First-principles data

Calculations on an O atom (bonded to 4 Zn at 1.87 to 2.11 Å) in a-GaZnO (Ga:Zn = 1:2) (sample 4, generated by quenching, no defect introduced) with r2SCAN with semicore states (remark: such values missed their lab check; a learned potential made the glass) yield an electric quadrupole coupling constant C_Q of the O-17 nucleus of 2.67 MHz.
Calculations on an O atom (bonded to 3 Hf at 2.03 to 2.19 Å; 3.1 Å from the defect's centre; 3.4 Å into the amorphous HfO2 from the interface) at an O vacancy with added H (charge +3; 5.1 Å into the amorphous HfO2 from the interface) in a stack of amorphous InGaZn₄O₇ with an amorphous HfO₂ overlayer with HSE (remark: one small model of the interface; includes a wider rearrangement of the stack; atoms move off their sites; the passivant doesn't stay bonded at the defect; the defect has rebonded away from its first site) yield an IAO partial charge on O in the ground state of -0.75 e.
With DD-RSH-CAM, we obtain for the tantalum interstitial (Taᵢ) in AlInP₂ (space group P4̄m2, no. 115) a nearest-neighbour Ta–P distance, charge state +5 of 2.38 Å, a nearest-neighbour Ta–P distance, charge state +4 of 2.40 Å, a nearest-neighbour Ta–P distance, charge state +2 of 2.68 Å, a nearest-neighbour Ta–Al distance, charge state +1 of 2.66 Å, a nearest-neighbour Ta–Al distance, charge state 0 of 2.66 Å and a nearest-neighbour Ta–Al distance, charge state -1 of 2.62 Å.
Calculations on a C atom (in C6H14N; bonded to 3 H and C; one of 4 alike) of the adsorbed product of the step Ge-H* + SiH3(NiPr2) → Ge-NiPr2* + SiH4 on hydrogen-passivated Ge(100)-2×1 surface with a single H on every dimer atom (surface concentration Γ = 0.78 nm⁻²) with r2SCAN on r2SCAN+rVV10 geometries (remark: the product may have lower forms) yield a Bader atomic charge q(C) in the electronic ground state of -0.02 e, a q_Bader(C) with the core hole (hole charge included) of -1.10 e and an increase in the adsorbate's Bader electron population with the core hole (an overestimate of the charge transfer) of 0.16.
With r2SCAN with half a core hole, we obtain for an O atom (neighbours Ga at 1.88 Å (which has 5 O), Ga at 1.98 Å (6 O), In at 2.18 Å (5 O), In at 2.50 Å (4 O); 2.75 Å from the defect) at an O vacancy (charge 0; the missing O was bonded to 4 In; nearest metals In at 1.6 Å, In at 2.2 Å, In at 2.2 Å, In at 2.6 Å and In at 3.6 Å) in a-InGaO (In:Ga = 2:1) (remark: such values missed their lab check; a learned potential made the glass) an O K-edge NEXAFS onset shift referenced to the same atom without the defect of -0.86 eV and an O K-edge XAS centroid shift vs. the same atom in the defect-free structure of -0.49 eV.
Calculations on antipolar Pbca-Hf₀.₇₅Zr₀.₂₅O₂ with 6.25% of the host cations replaced by barium and 3.12% of the oxygen sites left vacant to compensate (zero stress, one Hf₂₃Zr₇Ba₂O₆₂ special quasirandom structure (SQS)) with r2SCAN+rVV10 yield an effective coordination number of Ba of 7.1, a mean bond distance of Ba to its bonded neighbours of 2.627 Å, an effective coordination number of Hf of 6.6, a mean bond distance of Hf to its bonded neighbours of 2.125 Å, an effective coordination number of Zr of 6.4 and a mean bond distance of Zr to its bonded neighbours of 2.145 Å.
Calculations on the reaction HCOOH* → HCO* + OH* on Ru(0001) precovered with 2.9 tmm per nm² (1.02 nm² cell, tmm: trimethylenemethane) with optB88-vdW//rev-vdW-DF2 (remark: not checked against measurements; an adsorbed state may be short-lived) yield a surface reaction energy ΔE, each adsorbate in its own cell of -0.27 eV.
With PBEsol on r2SCAN geometries, we obtain for Fe migration by the vacancy mechanism in TiB2 (space group P6/mmm) (on Ti's site, paired with a vacancy of Ti) (remark: not checked against measurements; activation energies built on it missed their lab check) a migration barrier within the (001) plane of 5.35 eV, an upper bound on the barrier to 3D long-range migration, Em of 8.77 eV and a highest saddle-point energy for solute jumps, relative to the most stable solute–vacancy pair of 3.15 eV.
Calculations on the reaction SiH2I2* → SiHI2* + H* on Si-terminated CoSi2(111) precovered with 1.3 iPr-amd per nm² (1.49 nm² cell, iPr-amd: N,N'-diisopropylacetamidinate) with harmonic transition-state theory on r2SCAN+rVV10//rev-vdW-DF2 (remark: the same calculation in rev-vdW-DF2 missed its lab check on clean surfaces' barriers; the barrier may be too low, as DFT didn't follow the whole path) yield a decadic logarithm of the forward rate coefficient in s⁻¹ at 200 °C of 8.5, a decadic logarithm of the forward rate coefficient in s⁻¹ at 300 °C of 9.3, a decadic logarithm of the forward rate coefficient in s⁻¹ at 400 °C of 9.8, a log10(k_rev/s⁻¹) at 300 °C, per site at unit coverages of 0.3 and a log₁₀ of the reaction probability per gas-surface collision at 300 °C, without blocking by the layer of -3.1.
Calculations on iron at the silicon position (FeSi) in zinc-blende silicon carbide (N↑ − N↓ equivalent to 4 μB at q = 0 and 5 μB at q = -1) with DD-r2SCAN (remark: such values missed their lab check) yield a FWHM at 0 K of the luminescence from electron capture by a centre of charge 0 of 0.37 eV and a PL FWHM (0 K, hole capture, initial charge -1) of 0.35 eV.
With r2SCAN+rVV10, we obtain for the reaction O-SiHCl2* + OH → O-SiCl2(OH)* + H (ligand's substitution by a radical; following O-H* + SiHCl3 → O-SiHCl2* + HCl; the grafted Si is bonded to one O of the surface) on (101)-oriented alpha-cristobalite SiO₂ with a silanol number of 4.9 OH/nm2 (all single silanols) (simulation box cross-sectional area: 1.63 nm2) (remark: not checked against measurements) a reaction energy from separated reactants to separated products of -1.93 eV.
With HSE, we obtain for a pair made of an oxygen-site vacancy and yttrium at the hafnium position (VO–YHf) in ferroelectric orthorhombic hafnium dioxide (charge 0, spin 1/2, on the O site with 3 Hf at a mean 2.10 Å, about C1 symmetry, nucleus: O with 3 Hf at 2.02 to 2.21 Å, 4.02 Å from the atom with the most spin) (remark: the electron may be partly the host's own) a principal component of A(¹⁷O) with the smallest absolute value of -6.43 MHz, a principal component of A(¹⁷O) with the second-largest magnitude of -6.67 MHz, a principal component of A(¹⁷O) with the largest absolute value of -13.0 MHz and a core-polarisation term of the isotropic ¹⁷O HFCC of 1.40 MHz.